Simulation summary

Crystal  Space group  System  Functional  Remark  Result  experiment
YMoO3  Pnma  (001) surface plane  r²SCAN  -  surface energy 1.65 J/m2  -
CaCuGa4  Cmcm  (112) surface  r²SCAN  -  surface energy 0.82 J/m2  -
TiO  P-62m  -  r²SCAN  -  phonon-limited resistivity at 300 K along the best direction in r2SCAN, with any correction for spin-orbit coupling 23.88 μΩ cm  -
MgBeSn2As4  I-4  -  B3LYP, of the electrons alone, at long wavelengths  -  birefringence 0.011; refractive index 3.279  -
WO3  P21/c  -  r²SCAN  -  energy of formation -2.31 eV/atom  WO3 (yellow, P21/c): formation enthalpy -200.8 kcal/mol (298 K)
ZrCoSn  P-62m  -  r²SCAN  -  ratio of the second-greatest to the greatest of the three principal plasma energies 0.30; share of sunlight that a flat surface absorbs 46 %; transmittance of daylight through a film 200 nm thick 0.00 %; plasmonic quality −ε1/ε2 at 555 nm 0.00; reflectance at 555 nm 54 %; contrast of the reflectance between polarisations at 555 nm 4 points  -
Mn3TeO6  R-3  -  Boltzmann equation in r²SCAN  -  share of the lattice thermal conductivity that is tunnelling between modes at 300 K by the Boltzmann equation in r2SCAN 14.78 %; mean width of the phonons, as a share of their frequency, at 300 K by the Boltzmann equation in r2SCAN 3.44 %  -
Ti5N4  I4/m  -  r²SCAN  the magnetic order is undecided  largest atomic moment 0.15 μB; magnetisation 0.00 T; size of the spin polarisation at Fermi level 0.00 %; lead of parallel spins over the best other order -3 meV per magnetic atom  -
Sc3VO6  R-3  -  r²SCAN  -  volume 11.5 Å³/atom  -
Zr2NiSi  P21/m  (20-1) surface plane, no spin  r²SCAN  -  surface energy 1.87 J/m2  -
ordered Mg0.2Cd0.8O  P-6m2  -  r²SCAN  -  energy of formation -1.50 eV/atom  -
W5N6  P63/mcm  -  HSE  -  volume 10.4 Å³/atom  -
Zr4Co2In3Sn2  Pbam  -  r²SCAN  -  density 7.93 g/cm³; energy above competing phases 110 meV/atom; cohesive energy 4.52 eV/atom; states at Fermi level 0.39 per eV per atom  -
Th3Hg2C  Pmmn  -  r²SCAN  -  density 12.17 g/cm³; energy above competing phases -12 meV/atom; cohesive energy 4.78 eV/atom; states at Fermi level 0.49 per eV per atom  -
NaV(HPO4)(PO4)  Pc  -  r²SCAN+U  -  largest atomic moment 0.81 μB; magnetisation 0.08 T; lead of parallel spins over the best other order 1 meV per magnetic atom  -
GaNbI8  C2/m  (11-1) surface plane  r²SCAN+U  -  surface energy 0.03 J/m2  -